First-principles data

compound; symmetry; case; functional; remark; formation energy [eV]
HfRhP; P31m; neutral P vacancy (next to 6 Hf and 3 Rh), 27-atom cell, from the pure elements; PET-MAD-S 1.6 (machine-learned potential); -; 4.05
Ru7CoAl8; Cmmm; neutral Al vacancy (next to 8 Ru), 32-atom cell, from the pure elements; GGA-PBEsol; -; 4.60
ScRu3Sn2; P-3m1; neutral Sc-on-Sn antisite (site 1 of 3), 36-atom cell, from the pure elements; GGA-PBEsol; -; 0.23
Ba₂Ag₄Sn₃Ge; P-4m2; neutral Ag on the Sn site (4-fold site), 30-atom cell, from the pure elements; rev-vdW-DF2; doubtful: it includes the strain energy of another functional's geometry; 0.35
MgPb₃S₄; R-3m; neutral Pb vacancy (site 2 of 2), 32-atom cell, from the pure elements; OFR2; -; 2.29
Y2PdGa; P21/m; neutral Y vacancy (next to 4 Ga and 3 Pd), 32-atom cell, from the pure elements; HSE06 hybrid DFT; doubtful: it includes the strain energy of another functional's geometry; 3.01
GaSF; -; neutral Ga vacancy in a sheet, 48-atom cell, from the pure elements; HSE06 hybrid DFT; -; 6.72
Sr₂Cu₃Se₂O₂; I4/mmm; neutral native Se interstitial, 36-atom cell, from the pure elements; PET-OMat-S (machine-learned potential); -; 1.99
HfZr₅NbN₇; R3m; neutral Zr vacancy (site 5 of 5), 42-atom cell, from the pure elements; GGA-PBEsol; doubtful; 3.45
Mg₂PdZn₅; I4/mmm; neutral Mg vacancy, 32-atom cell, from the pure elements; HSE06 hybrid DFT; doubtful: it includes the strain energy of another functional's geometry; 0.75
MgRuIrSn; F-43m; neutral Ru vacancy, 32-atom cell, from the pure elements; PET-OMat-S (machine-learned potential); -; -0.01
Ag2In6Sn; Cm; neutral Sn-on-In antisite (site 6 of 6), 27-atom cell, from the pure elements; r2SCAN+SOC; -; 0.25
Zr4NiGe; I422; neutral Ge vacancy, 24-atom cell, from the pure elements; r2SCAN meta-GGA; -; 3.55
In3Sn; P4/mmm; neutral Sn vacancy, 32-atom cell, In-rich; r2SCAN meta-GGA; doubtful; 0.22
Sc₂NiAl; Pmm2; neutral Ni vacancy, 32-atom cell, from the pure elements; PET-OMat-S (machine-learned potential); -; 1.66
Zr₃PdZn₂; P4/mmm; neutral Zr on the Zn site, 24-atom cell, from the pure elements; HSE06 hybrid DFT; doubtful: it includes the strain energy of another functional's geometry; 1.04